Calculated properties

formula; functional; remark; result
P-3m1 HfSe2 (0001)/R-3m MgAl2Se4 (0001) heterostructure; r2SCAN+rVV10 with HSE06 band edges; -; "valence band step from MgAl2Se4 to HfSe2 -0.58 eV; conduction band step from MgAl2Se4 to HfSe2 -1.54 eV"
a-SiO2/largely crystalline HfO2 with a dipole layer of mixed oxide, 50% Ge plus 50% Sr; r2SCAN; a learned potential made the glass; "threshold voltage shift -0.640 V; thickness increase 2.576 Å; formation energy per cation from the crystalline oxide -0.610 eV"
Fm-3m NdTe (100) on Pm-3m K3OI (100); r2SCAN+rVV10; this method failed a lab check: work of separation; interfacial work of separation 1.51 J/m2
Ir (001)/Al-ended Ti2AlN (0001) (211 MAX type) interface; r2SCAN+rVV10; this method failed its lab check; "interfacial work of separation 5.75 J/m2; work of adhesion (limited to the metal's work of cohesion) 5.75 J/m2; wetting angle θ 52 degrees"